With r²SCAN, we obtain for C on Ge's site next to interstitial F in diamond-cubic Ge (space group Fd-3m) (at the measured lattice, charge +1) a Bader charge on a single Ge atom at 1.3 Å from the defect centre of 0.77 e, an avg. Bader charge (2 Ge sites, 2.5 Å from defect center) of 0.34 e, a q_Bader(Ge) for one atom 3.3 Å from the defect center (lower of 2 distinct values at this distance) of 0.32 e, a Bader charge of one Ge atom 3.3 Å from the defect center (higher value of the 2 types at that distance) of 0.38 e, an avg. Bader charge (2 Ge sites, 3.4 Å from defect center) of -0.02 e and an avg. Bader charge (2 Ge sites, 3.5 Å from defect center) of 0.01 e.